First-principles data

Formula	System	Theory	Remark	Result
amorphous In-Ga-Zn oxide (In:Ga:Zn = 1:2:1)	O atom (bonded to 2 In and 2 Ga at 1.97 to 2.46 Å), defect-free, quenched sample 7	LAK on r2SCAN geometries	such values missed their lab check; a learned potential made the glass	¹⁷O quadrupolar coupling constant C_Q -1.87 MHz
amorphous In-Ga-Zn-O (In:Ga:Zn = 2:1:3)	O atom (bonded to 2 Ga and 1 Zn; 3.14 Å from the defect) at an O vacancy (charge 0; the missing O was bonded to 3 In; nearest metals In at 1.9 Å, In at 2.0 Å, In at 2.6 Å, Ga at 2.7 Å and Ga at 3.2 Å)	LAK on r2SCAN geometries	such values missed their lab check; a learned potential made the glass	¹⁷O quadrupolar coupling constant C_Q 4.39 MHz
amorphous In-Ga-Zn oxide (In:Ga:Zn = 4:1:1)	O atom (bonded to 3 In and 1 Zn; 3.04 Å from the defect) at an O vacancy (charge +2; the missing O was bonded to 2 In and 1 Zn; nearest metals Zn at 1.9 Å, In at 1.9 Å, In at 2.3 Å, In at 3.1 Å and In at 3.2 Å)	r2SCAN	such values missed their lab check; a learned potential made the glass; the sign means little, as η is near 1	¹⁷O quadrupolar coupling constant C_Q -3.00 MHz; electric field gradient asymmetry parameter 0.94
In-Ga-O in the amorphous phase (In:Ga at. ratio 1:1)	O atom (bonded to 1 In and 2 Ga; 3.84 Å from the defect) (the lower in coupling of 2 such) at an O vacancy with one H 2.4 Å away (charge -1; as H on metal; the missing O was bonded to 1 In and 2 Ga; the metals nearest to the vacant site are Ga at 1.3 Å, In at 1.9 Å, Ga at 2.2 Å, Ga at 3.6 Å and In at 3.6 Å)	r2SCAN	such values missed their lab check; a learned potential made the glass; metals trap two of the electrons, and in HSE06 such forms are almost never as stable as charge +1	¹⁷O quadrupolar coupling constant C_Q 4.79 MHz; electric field gradient asymmetry parameter 0.80
amorphous InGaZnO4 (cooled at 3 K/ps)	O atom (bonded to 3 In and 1 Zn; 2.83 Å from the defect) at an O vacancy (charge +2; the missing O was bonded to 2 In, 1 Ga and 1 Zn; nearest metals Zn at 2.3 Å, Ga at 2.3 Å, In at 2.4 Å, In at 2.4 Å and Zn at 3.7 Å)	HSE06 on r2SCAN geometries	such values missed their lab check; a learned potential made the glass	¹⁷O quadrupolar coupling constant C_Q -1.94 MHz
amorphous In-Ga-Zn-O (In:Ga:Zn = 2:3:1)	O atom (bonded to 1 In and 2 Ga; 3.17 Å from the defect) at an O vacancy (charge +2; the missing O was bonded to 1 In and 2 Ga; nearest metals Ga at 1.9 Å, Ga at 2.3 Å, In at 2.5 Å, In at 3.0 Å and Ga at 3.2 Å)	LAK on r2SCAN geometries	such values missed their lab check; a learned potential made the glass	¹⁷O quadrupolar coupling constant C_Q 4.43 MHz
amorphous In-Ga-Zn-O (In:Ga:Zn = 10:1:1)	O atom (bonded to 4 In at 2.09 to 2.27 Å), defect-free, quenched sample 7	r2SCAN with semicore states	such values missed their lab check; a learned potential made the glass	¹⁷O quadrupolar coupling constant C_Q 2.57 MHz
amorphous In-Ga-Zn oxide (In:Ga:Zn = 3:1:1)	O atom (bonded to 3 In and 1 Zn; 3.03 Å from the defect) at an O vacancy holding two H (charge 0; as two H on metals; the missing O was bonded to 3 In and 1 Zn; nearest metals In at 2.1 Å, In at 2.1 Å, Zn at 2.3 Å, In at 2.5 Å and Zn at 2.9 Å)	r2SCAN	such values missed their lab check; a learned potential made the glass	¹⁷O quadrupolar coupling constant C_Q 2.63 MHz; electric field gradient asymmetry parameter 0.36
amorphous In-Ga-Zn-O (In:Ga:Zn = 1:1:2)	O atom (bonded to 1 Ga and 3 Zn at 1.88 to 2.08 Å), defect-free, quenched sample 8	LAK on r2SCAN geometries	such values missed their lab check; a learned potential made the glass	¹⁷O quadrupolar coupling constant C_Q -3.99 MHz
amorphous In-Ga oxide (In:Ga = 1:2)	O atom (bonded to 2 In and 2 Ga; 3.45 Å from the defect) at an O vacancy holding two H (charge 0; as two H on metals; the missing O was bonded to 3 Ga; nearest metals Ga at 1.9 Å, Ga at 2.3 Å, Ga at 2.7 Å, Ga at 3.0 Å and Ga at 3.3 Å)	r2SCAN	such values missed their lab check; a learned potential made the glass; includes a lasting rearrangement of the glass	¹⁷O quadrupolar coupling constant C_Q 2.53 MHz; electric field gradient asymmetry parameter 0.87
amorphous Ga-Zn oxide (Ga:Zn = 1:5)	O atom (bonded to 2 Ga and 2 Zn; 3.90 Å from the defect) at interstitial H (charge +1; as a hydroxyl; nearest metals Zn at 2.5 Å, Ga at 2.5 Å, Zn at 2.5 Å, Zn at 2.6 Å and Zn at 2.7 Å)	HSE06 on r2SCAN geometries	such values missed their lab check; a learned potential made the glass; the sign means little, as η is near 1	¹⁷O quadrupolar coupling constant C_Q 2.93 MHz
In-Ga-O in the amorphous phase (In:Ga at. ratio 1:5)	O atom (bonded to 1 In and 2 Ga; 3.67 Å from the defect) at interstitial H (charge +1; as a hydroxyl; nearest metals Ga at 2.3 Å, Ga at 2.6 Å, Ga at 2.8 Å, Ga at 2.8 Å and Ga at 2.8 Å)	r2SCAN	such values missed their lab check; a learned potential made the glass; the sign means little, as η is near 1	¹⁷O quadrupolar coupling constant C_Q -4.79 MHz; electric field gradient asymmetry parameter 0.97
In-Ga-O in the amorphous phase (In:Ga at. ratio 3:1)	O atom (bonded to 2 In and 1 Ga at 1.85 to 2.07 Å), defect-free, quenched sample 8	r2SCAN with semicore states	such values missed their lab check; a learned potential made the glass	¹⁷O quadrupolar coupling constant C_Q 4.14 MHz
Ga-Zn-O in the amorphous phase (Ga:Zn at. ratio 1:1)	O atom (bonded to 2 Ga and 1 Zn; 3.23 Å from the defect) at interstitial H (charge +1; as a hydroxyl; nearest metals Ga at 2.4 Å, Zn at 2.6 Å, Ga at 2.7 Å, Zn at 2.9 Å and Ga at 3.1 Å)	HSE06 on r2SCAN geometries	such values missed their lab check; a learned potential made the glass	¹⁷O quadrupolar coupling constant C_Q 4.95 MHz
In-Ga-O in the amorphous phase (In:Ga at. ratio 2:1)	O atom (neighbours In at 2.09 Å (which has 5 O), In at 2.12 Å (5 O), Ga at 2.16 Å (5 O), In at 2.21 Å (5 O); 2.86 Å from the defect) at interstitial H (charge -1; as H on metal; nearest metals In at 2.0 Å, In at 2.0 Å, Ga at 3.0 Å, Ga at 3.2 Å and In at 3.5 Å)	LAK on r2SCAN geometries	such values missed their lab check; a learned potential made the glass; usually not the lowest form at this charge; includes a lasting rearrangement of the glass	¹⁷O quadrupolar coupling constant C_Q 1.81 MHz; electric field gradient asymmetry parameter 0.22
Ga-Zn-O in the amorphous phase (Ga:Zn at. ratio 5:1)	O atom (neighbours Ga at 1.84 Å (which has 4 O), Zn at 2.04 Å (3 O), Zn at 2.06 Å (4 O), Zn at 2.10 Å (5 O); 2.65 Å from the defect) at an O vacancy (charge 0; the missing O was bonded to 1 Ga and 2 Zn; nearest metals Ga at 1.5 Å, Zn at 1.6 Å, Zn at 2.5 Å, Ga at 3.2 Å and Ga at 3.5 Å)	r2SCAN	such values missed their lab check; a learned potential made the glass	¹⁷O quadrupolar coupling constant C_Q -4.40 MHz; electric field gradient asymmetry parameter 0.11